r²SCAN gives SnTaNbSO5 (Cm, #8) (remark: doubtful: the cell and its end members may not have kept one structure) an alloy formation enthalpy from the Cm parent compounds SnTaNbO6 and SnTaNbS6 of 18.09 meV atom⁻¹.